Simulation summary

- Ba2SnSe2S2 (P21/m, No. 11): r2SCAN+rVV10 one-dimensional r.m.s. amplitude of vibration of barium atoms at 298 K 0.122 angstrom, one-dimensional r.m.s. amplitude of vibration of tin atoms at 298 K 0.108 angstrom, one-dimensional r.m.s. amplitude of vibration of selenium atoms at 298 K 0.148 angstrom, one-dimensional r.m.s. amplitude of vibration of sulfur atoms at 298 K 0.119 angstrom
- CuGe2P3 (Cc, No. 9): r2SCAN + spin-orbit coupling (remark: The undoped crystal's own electrons and holes change the coefficient by 10 μV/K or more up to 10¹⁸ per cm³ at 300 K, up to 10¹⁹ at 600 K and up to 10²⁰ at 900 K, and the second set's often at heavier doping and lower temperature too. Those values, of which some even have their sign reversed, hang on the gap, and on giving electrons and holes the same relaxation time. r2SCAN usually makes a gap too narrow. HSE06 gives these bands a gap of 0.64 eV) intrinsic conductivity per unit relaxation time (σ/τ) along the best-conducting principal axis at T = 300 K 0.084 ×10¹⁸ per Ω m s, intrinsic conductivity per unit relaxation time (σ/τ) along the best-conducting principal axis at T = 600 K 1.4 ×10¹⁸ per Ω m s, intrinsic conductivity per unit relaxation time (σ/τ) along the best-conducting principal axis at T = 900 K 4.7 ×10¹⁸ per Ω m s, undoped σ/τ along the second-best conducting axis at 300 K 0.029 ×10¹⁸ per Ω m s, undoped σ/τ along the second-best conducting axis at 600 K 0.51 ×10¹⁸ per Ω m s, undoped σ/τ along the second-best conducting axis at 900 K 1.8 ×10¹⁸ per Ω m s
- CrO(OH) (Pmn21, No. 31): r2SCAN+U highest lattice vibrational frequency 2682 1/cm, highest longitudinal-optic mode frequency at the Brillouin zone centre 2682 1/cm, average phonon wavenumber 727 1/cm, Debye temperature ΘD based on the mean phonon frequency ⟨ω⟩ 1394 K, largest phonon band gap 1053 1/cm, zero-point energy correction 135.2 meV/atom
- AgCuPO4 (P21/c), at 300 K: r2SCAN meta-GGA lattice thermal conductivity along the a axis 1.0 W/(m K), κL,b 1.4 W/(m K), lattice thermal conductivity along the c axis 1.2 W/(m K)
- CaMn3(CO3)4 (R32, No. 155): r2SCAN+U pressure coefficient of the highest-frequency mode 4.7 cm-1/GPa, Grüneisen parameter of the highest-frequency mode 0.32, lowest mode Grüneisen parameter γi, excluding modes below 50 cm-1 -2.6, B 99 GPa
- vanadium oxide (V2O5) (Cc, No. 9): r2SCAN meta-GGA maximum polar-mode LO frequency ωLO 1082 1/cm
- barium iron titanium oxide (Ba4FeTi2O10) (Cmce, No. 64): r2SCAN+U and HSE06 wavenumber of the most intense infrared band 277 1/cm, band strength A of the most intense IR absorption 3007 km/mol, sum of IR intensities 17742 km/mol, maximum polar-mode LO frequency ωLO 803 1/cm
- BaVO3Cl (Pnma, No. 62), at T = 300 K: r2SCAN meta-GGA κph 2.4 W/(m K), isotopically pure κph 2.4 W/(m K), polycrystalline lattice thermal conductivity (100 nm grain size) 2.1 W/(m K), phononic thermal diffusivity 1.2 mm²/s, isochoric heat capacity per unit volume 1.93 MJ/(m³ K), anharmonic linewidth/frequency (heat-capacity-weighted, %) 2.7
- hafnon (HfSiO4), O 1s core level: HSE06 hybrid DFT core-level binding energy referenced to the VBM 527.12 eV
- CsAsF6 (R-3, No. 148), holes: r2SCAN + spin-orbit coupling (remark: The holes are so heavy that they may hop rather than move in bands, which the calculation assumes) thermoelectric power at 600 K and a carrier density of 1e+18 cm⁻³ 938 μV K⁻¹, thermoelectric power at 600 K and a carrier density of 1e+19 cm⁻³ 739 μV K⁻¹, thermoelectric power at 600 K and a carrier density of 1e+20 cm⁻³ 541 μV K⁻¹, thermoelectric power at 600 K and a carrier density of 1e+21 cm⁻³ 342 μV K⁻¹
- lanthanum fluoride (LaF3) (P63/mmc, No. 194), holes: HSE06 + spin-orbit coupling thermoelectric power at 600 K and a carrier density of 1e+18 cm⁻³ 707 μV K⁻¹, thermoelectric power at 600 K and a carrier density of 1e+19 cm⁻³ 508 μV K⁻¹, thermoelectric power at 600 K and a carrier density of 1e+20 cm⁻³ 313 μV K⁻¹, thermoelectric power at 600 K and a carrier density of 1e+21 cm⁻³ 138 μV K⁻¹
- gold aluminum sulfide (AuAlS2) (P63/mmc, No. 194), electrons: r2SCAN + spin-orbit coupling thermoelectric power at 600 K and a carrier density of 1e+18 cm⁻³ -529 μV K⁻¹, thermoelectric power at 600 K and a carrier density of 1e+19 cm⁻³ -333 μV K⁻¹, thermoelectric power at 600 K and a carrier density of 1e+20 cm⁻³ -152 μV K⁻¹, thermoelectric power at 600 K and a carrier density of 1e+21 cm⁻³ -44 μV K⁻¹
- NaSCN (Pnma, No. 62), electrons: r2SCAN + spin-orbit coupling thermoelectric power at 600 K and a carrier density of 1e+18 cm⁻³ -749 μV K⁻¹, thermoelectric power at 600 K and a carrier density of 1e+19 cm⁻³ -551 μV K⁻¹, thermoelectric power at 600 K and a carrier density of 1e+20 cm⁻³ -354 μV K⁻¹, thermoelectric power at 600 K and a carrier density of 1e+21 cm⁻³ -169 μV K⁻¹
- SrYCuS3 (P21/m): r2SCAN meta-GGA specific heat at constant volume at 298 K 0.415 J/(g K)
- barite-type BaBeF4, electrons: HSE06 + spin-orbit coupling peak thermoelectric power factor per relaxation time at 300 K 3.0 ×10¹⁰ W/(m K² s), peak thermoelectric power factor per relaxation time at 600 K 8.3 ×10¹⁰ W/(m K² s), peak thermoelectric power factor per relaxation time at 900 K 15 ×10¹⁰ W/(m K² s)
- yttrium nitride (YN) (P63/mmc, No. 194): HSE06 + spin-orbit coupling undoped thermopower at 900 K with ∇T along a -371 μV K⁻¹, Seebeck coefficient Sc of the undoped material at 900 K 136 μV K⁻¹